First-principles data

At the HSE06 + Boltzmann transport with a constant relaxation time level, BaAl2Ge2 (Pnma) (r2SCAN structure, axes b < a < c) (remark: the same calculation in r2SCAN missed its lab check on Hall coefficients for a constant mean free path; its Fermi surface is small, so slight doping could change this greatly; the mean Hall coefficient's sign depends on the scattering that is assumed; so anisotropic that a polycrystal's value can lie far from the mean) shows an ordinary weak-field Hall coefficient at 295 K (negative if electron-like) (field along a) of -7.99 ×10⁻¹⁰ m³/C, an ordinary weak-field Hall coefficient at 295 K (negative if electron-like) (field along b) of -114 ×10⁻¹⁰ m³/C, an ordinary weak-field Hall coefficient at 295 K (negative if electron-like) (field along c) of -445 ×10⁻¹⁰ m³/C and an ordinary weak-field Hall coefficient at 295 K (negative if electron-like) (averaged over directions) of -189 ×10⁻¹⁰ m³/C. At the PBEsol + Boltzmann transport with a constant mean free path level, hexagonal Laves phase LuRe2 (relaxed using the r2SCAN functional) (remark: the same calculation in r2SCAN missed its lab check; the mean Hall coefficient's sign depends on the scattering that is assumed) shows an ordinary weak-field Hall coefficient at 295 K (negative if electron-like) (field along a) of -1.63 ×10⁻¹⁰ m³/C, an ordinary weak-field Hall coefficient at 295 K (negative if electron-like) (field along c) of 0.898 ×10⁻¹⁰ m³/C and an ordinary weak-field Hall coefficient at 295 K (negative if electron-like) (averaged over directions) of -0.788 ×10⁻¹⁰ m³/C. According to HSE06 + Boltzmann transport with a constant relaxation time, Zr2NiP (P21/m, No. 11) (r²SCAN geometry, b < a < c setting) (remark: the same calculation in r2SCAN missed its lab check on Hall coefficients for a constant mean free path; so anisotropic that a polycrystal's value can lie far from the mean) has an ordinary weak-field Hall coefficient at 295 K (negative if electron-like) (averaged over directions) of 0.115 ×10⁻¹⁰ m³/C. According to PBEsol + Boltzmann transport with electron-phonon scattering, B2 PdCu (Pm-3m, No. 221) (remark: the same calculation in r2SCAN missed its lab check on Hall coefficients for a constant mean free path; the functionals disagree on the Hall coefficient's sign) has an ordinary weak-field Hall coefficient at 295 K (negative if electron-like) of 0.132 ×10⁻¹⁰ m³/C and a phonon-limited Hall mobility at 295 K of 3.0 cm²/(V s).